Computed values

Within DFT-PBEsol, Rb$_2$SCl$_6$ (space group Fm$\bar{3}$m, cubic) (uniaxial [111] strain of +0.5%) is found to have an energy difference ΔE with respect to the unstrained lattice of 0.021 meV atom⁻¹ and a σ$_{uniaxial}$ (tensile > 0) of 0.118 GPa.

Sr$_3$PbO$_4$ (space group Amm2, orthorhombic) (+3% (100) biaxial strain) was studied in PET-OMat-S (machine-learned potential), where its energy difference ΔE with respect to the unstrained lattice equals 13.08 meV atom⁻¹ and its avg. in-plane stress (+ = tension) equals 3.586 GPa.

BN (space group F-43m) (+1.2% uniaxial strain along [001]) was studied in AM05, where its energy difference ΔE with respect to the unstrained lattice equals 1.826 meV atom⁻¹ and its σ$_{uniaxial}$ (tensile > 0) equals 8.705 GPa.

Within rigid-ion Morse (force field), SrZrSi$_2$O$_7$ (space group C2, monoclinic) (+2% (001) biaxial strain, out-of-plane dimension fixed) is found to have an energy difference ΔE with respect to the unstrained lattice of 10.30 meV atom⁻¹ and an avg. in-plane stress (+ = tension) of 6.086 GPa.